Calculated properties

## tetragonal Cu2MnInS4 [I-42m]
DFT-r2SCAN results
interband ε2 (3 eV): 4.7
interband ε2 (5 eV): 5.2

## La$_2$Ni$_4$InSb$_3$ [P-4m2]
DFT-r2SCAN results
interband ε2 (0.5 eV): 48
interband ε2 (0.75 eV): 27
interband ε2 (1 eV): 18
interband ε2 (1.25 eV): 15
interband ε2 (1.5 eV): 14
interband ε2 (2 eV): 15

## La$_2$YZrAs$_4$ [P2/m]
r2SCAN+rVV10 results
interband ε2 (3 eV): 9.7
interband ε2 (5 eV): 9.8

## Mo$_3$PtN [Pm-3m]
DFT-r2SCAN results
interband ε2 (0.5 eV): 112
interband ε2 (0.75 eV): 59
interband ε2 (1 eV): 45
interband ε2 (1.25 eV): 36
interband ε2 (1.5 eV): 35
interband ε2 (2 eV): 20

## Mg$_8$InGa$_2$ [P-1]
DFT-r2SCAN results
interband ε2 (3 eV): 5.0
interband ε2 (5 eV): 0.99

## Ca$_2$InGa$_2$ [Cmmm]
DFT-r2SCAN results
interband ε2 (3 eV): 12
interband ε2 (5 eV): 4.6

## ordered Hf$_{1.5}$Zr$_{0.5}$Ni [Fmm2]
DFT-r2SCAN results
interband ε2 (3 eV): 12
interband ε2 (5 eV): 6.4

## LaRhIn$_2$ [Cmcm]
DFT-r2SCAN results
interband ε2 (3 eV): 15
interband ε2 (5 eV): 8.5

## Sr8Au3In4N5 [Immm]
DFT-r2SCAN results
interband ε2 (3 eV): 12
interband ε2 (5 eV): 4.0

## Cu$_2$AuAl [I4/mmm]
DFT-r2SCAN results
interband ε2 (0.5 eV): 59
interband ε2 (0.75 eV): 31
interband ε2 (1 eV): 13
interband ε2 (1.25 eV): 16
interband ε2 (1.5 eV): 25
interband ε2 (2 eV): 11

## ScRuRhGa [F-43m]
DFT-r2SCAN results
interband ε2 (3 eV): 12
interband ε2 (5 eV): 13

## LaAg$_2$ [P6/mmm]
DFT-r2SCAN results
interband ε2 (0.5 eV): 42
interband ε2 (0.75 eV): 43
interband ε2 (1 eV): 47
interband ε2 (1.25 eV): 43
interband ε2 (1.5 eV): 17
interband ε2 (2 eV): 8.4